Within PET-OMat-S (machine-learned potential), InGaCuO4 (R3m) (+1.5% uniaxial strain along [11-20], other dimensions held) is found to have an energy relative to the unstrained structure of 1.572 meV atom⁻¹ and a uniaxial normal stress (compression negative) of 2.802 GPa.
Within GW (G0W0@PBE), ordered SnS₁.₅Se₀.₅ (P3m1) is found to have a calculated smallest valence-to-conduction band gap at the same k-point of 1.819 eV.
ordered Ge₀.₂₅Si₀.₇₅O₂ (C2/m) (+2% biaxial strain in the (010) plane, other dimensions held) was studied in PBE, where its electron effective mass equals 0.39 m_e.
L10 NiCu was studied in PBE, where its cell volume per atom equals 11.4 Å^3/atom.
Within rigid-ion Morse (force field), TiSiO₄ (P2) is found to have a cell volume per atom of 15.5 Å^3/atom.
ordered Hf₀.₅Ti₀.₅Si (Pmc2₁) (-1.2% uniaxial strain along [100]) was studied in PBEsol, where its cell length a equals 3.652 Å, its cell parameter along the b axis equals 5.115 Å, its unit-cell parameter c equals 6.721 Å, its calculated density equals 7.473 g/cm3, its average nearest-neighbor distance ⟨dNN⟩ equals 2.513 Å and its shortest bond length from Hf to its first coordination sphere equals 2.611 Å.
Within SevenNet-l3i5 (machine-learned potential), YScGaN₃ (P3m1) is found to have a c44 of 77.07 GPa, a polycrystalline Poisson's ratio ν (Hill average) of 0.324, a polycrystalline P-wave velocity of 7.126 km/s, a transverse sound velocity vt of the polycrystalline aggregate of 3.639 km/s and a Debye temperature from elastic constants of 529.2 K.
ordered W₀.₅Mo₀.₅Se₂ (Pmmn) (-1.5% uniaxial strain along [001]) was studied in PBE+D3(BJ), where its cell volume per atom equals 19.6 Å^3/atom.
Within SevenNet-0+D3(BJ) (machine-learned potential), Ga₄Te₂SeS (P3m1) is found to have an E_f of -0.44 eV per atom.
YVAs₂ (P4/mmm) (+3% biaxial strain in the (001) plane) was studied in PBEsol, where its cell length a equals 3.978 Å, its unit-cell parameter c equals 5.399 Å, its calculated density equals 5.629 g/cm3, its average nearest-neighbor distance ⟨dNN⟩ equals 2.700 Å, its shortest bond length from Y to its first coordination sphere equals 2.700 Å and its distance from Y to its farthest first-shell neighbor equals 2.813 Å.
Within PBEsol, ScAlN2 (P4/mmm) (-1.6% biaxial strain in the (110) plane) is found to have a strain perpendicular to the (110) plane of 1.010 %.
AuGa₃ (Amm2) was studied in MACE-MPA-0 (machine-learned potential), where its K0 equals 49 GPa.
Within RPBE, SrZrO₃ (P6₃/mmc) is found to have an electron effective mass of 0.66 m_e.
In₂GaAlS₆ (P6̄m2) was studied in PBEsol, where its isotropic shear modulus μ (Hill approximation) equals 29.98 GPa, its modulus of elasticity (Hill average) equals 80.26 GPa, its c11 equals 116.9 GPa, its c12 equals 83.00 GPa and its c13 equals 48.32 GPa.
Within PBEsol, Ga2AlInAs3Sb (Pmm2) is found to have a cell volume per atom of 25.4 Å^3/atom.
In₂GaP₂As (P3m1) was studied in PBEsol, where its E_f equals -0.24 eV per atom.
La2YAlO6 (P4/mmm) was studied in r2SCAN, where its cell volume per atom equals 13.4 Å^3/atom.
BiInTa2Se8 (P2) (at 2 GPa) was studied in PBE+D3(BJ), where its cell volume per atom equals 23.6 Å^3/atom.
When AgCl (Fm-3m) is measured, the density is 5.56 g/cm³ (cerargyrite, given as specific gravity) and a = 5.556 Å (rock salt). Within r2SCAN, rock salt AgCl (Fm3̄m) is found to have a calculated density of 5.595 g/cm3, an average nearest-neighbor distance ⟨dNN⟩ of 2.771 Å, a cell length a of 5.541 Å and a closest interatomic contact involving silver of 2.771 Å.
MoCoAl₁₀ (R3̄) (+2.4% biaxial strain in the (0001) plane) was studied in TPSS, where its cell volume per atom equals 15.4 Å^3/atom.
Within r²SCAN+rVV10, V2W2Se7Te (P3m1) (on the lattice of Ta2W2Se7Te) is found to have a D(E) averaged from about 0.4 eV below to about 0.4 eV above EF of 0.219 states/eV per atom, a degree of spin polarisation around EF of 9.27 % and a maximum local spin moment of 1.188 μB.
Within MACE-MPA-0+D3(BJ) (machine-learned potential), ordered HgSe₀.₂₅Te₀.₇₅ (R3m) is found to have a softest optical mode frequency at q = 0 (negative if unstable) of 18.18 cm⁻¹.
Te₂SO₉ (Cmmm) was studied in PBEsol (remark: doubtful: it includes the strain energy of another functional's geometry), where its E_f equals -0.59 eV per atom.
MnCo (P6̄m2) (+3% uniaxial strain along [0001]) was studied in PBEsol, where its D(E) averaged from about 0.2 eV below to about 0.2 eV above EF equals 1.374 states/eV per atom, its Fermi-surface average of vF equals 3.133 10⁵ m/s, its energy relative to the unstrained structure equals 13.91 meV atom⁻¹ and its uniaxial normal stress (compression negative) equals 14.71 GPa.